{"compound": "2H-aluminum nitride", "system": "Ge dopant on a N site (Ge_{N}), μ_tot(q = +4) = 1 μB, μ_tot(q = +3) = 2 μB", "method": "r2SCAN meta-GGA", "remark": "one charge is never the lowest (negative U); an unsure charge correction; such values missed their lab check", "energy released on relaxing charge state +4 from the equilibrium geometry of charge state +3 to its own [eV]": 0.77, "Huang–Rhys factor on the q = +4 potential energy surface, starting from the q = +3 structure": 32, "energy of the effective phonon mode at charge +4, 1D configuration coordinate for the +4/+3 transition [meV]": 19, "energy released on relaxing charge state +3 from the equilibrium geometry of charge state +4 to its own [eV]": 1.70, "Huang–Rhys factor on the q = +3 potential energy surface, starting from the q = +4 structure": 63, "energy of the effective phonon mode at charge +3, 1D configuration coordinate for the +4/+3 transition [meV]": 25}
{"compound": "CF on clean RuAl(110)", "system": "molecular adsorption, coverage 1.00 nm⁻²", "method": "r²SCAN+rVV10", "remark": "at best metastable, as a reacted form is lower in r2SCAN+rVV10", "energy cost of deforming the surface to its adsorbed geometry [eV]": 0.15, "adsorbate distortion energy [eV]": 0.05, "interaction energy between the deformed adsorbate and the deformed surface [eV]": -5.59, "E_c^nl contribution to E_ads [eV]": -0.16, "ΔE_ZPE on adsorption [eV]": 0.08, "highest harmonic wavenumber of the adsorbate [cm-1]": 1135}
{"compound": "hydroxyl-covered monoclinic HfO2(-111) with OH densities of 2.3 nm⁻² (terminal) and 2.3 nm⁻² (bridging)", "system": "surface Hf atom (bonded to 6 O, and to Cl of the adsorbate; 1.7 Å below the adsorbate-free surface's top heavy atom) beside the adsorbed product of the step O-H* + O-HfCl3* → (O)2HfCl2* + HCl (earlier: HfCl4 binds at O-H and loses Cl as HCl), surface coverage 0.76 nm⁻²", "method": "r²SCAN ΔSCF on r²SCAN+rVV10 geometries", "remark": "its lab check passed, but had no case like this; the product may have lower forms; less sure for a transition metal in a compound", "binding energy offset of the hafnium 4f7/2 photoemission peak from the substrate's own peak [eV]": 0.35, "initial-state contribution to the Hf 4f7/2 core-level shift relative to the substrate peak [eV]": 0.30, "ΔBE_final(Hf 4f7/2) vs. substrate peak [eV]": 0.05}
{"compound": "hydroxylated α-quartz SiO2(0001) with 9.7 geminal silanols per nm²", "system": "etch step (*O)2SiF2 + HF(g) → (*O)SiF3 + *OH (HF breaking the Si-O back bond, with a neighbouring group of the surface as the proton's relay), simulation cell with a 1.44 nm² cross-section parallel to the surface", "method": "rev-vdW-DF2//r²SCAN+rVV10", "remark": "r2SCAN+rVV10 missed its lab check on barriers; a higher saddle may lie on the way; the saddle covers only a later part of the step; the saddle covers only part of the step", "barrier height for the reverse reaction [eV]": 0.46}